Calculated properties

According to BSE on r2SCAN, Rb2Hg3Sn2S8 [P21/c] has a X-ray linear dichroism (XLD) at the sulfur K edge of 0.22 Mb and a Bethe-Salpeter exciton binding energy E_b of the first S 1s absorption peak of 1.0 eV.